formula & space group & method & remark & theoretical gap between filled and empty bands at the mesh's k-points, which can be wider than the band gap (0 if under 0.1 eV) [eV] \\
\hline
Zn₂CrFeO₅ & P6₃/mmc, no. 194 & DFT (r2SCAN) & - & 0.15 \\
Gd₃CoPd₂Ga₃ & P6̄, no. 174 & PBE+U & - & 0.00 \\
MnMoO₃F₂ & Cmcm, no. 63 & PBE+U & - & 2.66 \\
Ni₃SnTeO₈ & Fdd2, no. 43 & PBE+U & - & 0.77 \\
BaPd₃NiC & Pnma, no. 62 & DFT (PBE) & - & 0.00 \\
CsNa3Mn2F12 & P-4m2 & DFT (r2SCAN) & - & 3.24 \\
Na₂CoSn₂O₆ & Fdd2, no. 43 & DFT (r2SCAN) & - & 0.00 \\
CoCrV₂O₈ & C2/m, no. 12 & PBE+U & - & 0.64 \\
HoNi₉Si₄ & I4/mcm, no. 140 & DFT (PBE) & 4f levels left out & 0.00 \\
K₂ZnMn₂O₆ & C222₁, no. 20 & PBE+U & - & 0.33 \\
CsFeGe3O8 & C2 & PBE+U & - & 3.13 \\
LiCo₆Ge₆ & P6/mmm, no. 191 & DFT (PBE) & - & 0.00 \\
Lu₅Ni₂Bi & I4/mcm, no. 140 & DFT (PBE) & - & 0.00 \\
NdRe₂Fe₁₀ & Immm, no. 71 & DFT (PBE) & 4f levels left out & 0.00 \\
Co₄V₄Si₇ & I4/mmm, no. 139 & DFT (PBE) & - & 0.00 \\
Gd5B8Si2 & P4/mbm & PBE+U & - & 0.00 \\
CaAgVO4 & Cmcm & PBE+U & - & 2.10 \\
LiMn₅F₁₂ & Cmmm, no. 65 & DFT (r2SCAN) & - & 0.00 \\
Ti₄Fe₆CoGe₆ & Im3̄m, no. 229 & DFT (PBE) & - & 0.00 \\
LiCoMnF₆ & P321, no. 150 & DFT (r2SCAN) & - & 0.24 \\
Na₃Li₃NiO₄ & P6₃mc, no. 186 & DFT (r2SCAN) & - & 1.33 \\
Pb2NiGe2O7 & P21212 & PBE+U & - & 2.35 \\
Sm3Co2B6 & P63/m & DFT (PBE) & 4f levels left out & 0.00 \\
Cs₃Mn₂VO₆ & P1̄, no. 2 & DFT (r2SCAN) & - & 0.85 \\